{"compound": "w-Al₀.₇₅Sc₀.₂₅N:B with B at 2.08% of cation sites", "system": "0 GPa, Al₃₅Sc₁₂BN₄₈ quasirandom supercell, single configuration", "method": "DFT-PBEsol", "remark": "the same calculation in r2SCAN+rVV10 missed its lab check", "optical permittivity perpendicular to c": 5.24, "optical permittivity along c": 5.52}
{"compound": "wurtzite Al0.75Sc0.25N with B on 12.5% of the cation sites", "system": "stress-free, one quasi-random Al30Sc12B6N48 cell", "method": "DFT-PBEsol", "remark": "the same calculation in r2SCAN+rVV10 missed its lab check", "optical permittivity perpendicular to c": 5.49, "optical permittivity along c": 5.72}